tetragonal Sc₂RhPd [P4/mmm]; DFT (PBEsol); volume 17 A^3/atom
tetragonal Ti₄Nb₄Ir [I4/mmm]; DFT (PBEsol); volume 16 A^3/atom
K2MgSnS4 [I-42m]; MACE-MPA-0 (machine-learned potential); volume 26 A^3/atom
orthorhombic Mg₄BiSbP₂O₁₂ [Amm2]; DFT (PBEsol); volume 12 A^3/atom
monoclinic Cs₂Na₂LiBr₅ [C2/m]; DFT (PBEsol); volume 33 A^3/atom
monoclinic TiMoSi₄ [C2/m]; DFT (PBEsol); volume 14 A^3/atom
tetragonal TaRh₂Ni [I4/mmm]; MACE-MPA-0 (machine-learned potential); volume 14 A^3/atom
monoclinic Sr₄Zn₂N₂AsP [Pm]; DFT (PBEsol); volume 22 A^3/atom
In4AlAs4Bi [Cm]; DFT (PBEsol); volume 29 A^3/atom
monoclinic Ta₄MnNb₅Ni₂ [C2/m]; DFT (PBEsol); volume 16 A^3/atom
monoclinic Hf₆Co₄SiGe₅ [Cm]; hybrid DFT (HSE06); volume 16 A^3/atom
Zr2Rh2SbAs [P-4m2]; GAM; volume 20 A^3/atom